DFT results

6H-BaRuO3 (P63/mmc) | BEEF-vdW (remark: doubtful: it includes the strain energy of another functional's geometry) | E_form: -1.9 eV per atom